When the reaction O-H* + (O)2InMe* → (O)3In* + CH4 (later ligand exchange; following O-H* + InMe3 → O-InMe2* + CH4 and then O-H* + O-InMe2* → (O)2InMe* + CH4; the grafted In is bonded to two O of the surface) on amorphous SiO2 with 4.1 OH groups per square nanometer (surface cell area 1.45 nm²) is calculated with r2SCAN+rVV10 (remark: may be largely strain; one patch of a glass that a learned potential made), the product-state bond length of the newly formed In–O bond is 2.01 Å.
We ran r2SCAN+rVV10 on the reaction O-H* + In(acac)3 → O-In(acac)2* + Hacac (first ligand exchange) on amorphous InGaZnO4 with 6.9 OH groups per square nanometer (surface cell area 1.16 nm²) (remark: one patch of a glass that a learned potential made) and found that its product-state bond length of the newly formed In–O bond is 2.09 Å.
When the reaction O-H* + InMe3 → O-InMe2* + CH4 (first ligand exchange) on hydroxylated anatase-phase TiO2 (001), terminal OH site density 4.7 per nm² (surface cell area 1.28 nm²) is calculated with r2SCAN+rVV10 (remark: other bonds change too), the product-state bond length of the newly formed In–O bond is 2.23 Å.